Computed values

r2SCAN gives Sr₄Au₂N (I4/mmm) an enthalpy of formation of -0.69 eV per atom. r2SCAN gives Rb₃Ag₂ZnF₉ (P3̄m1) an enthalpy of formation of -2.31 eV per atom.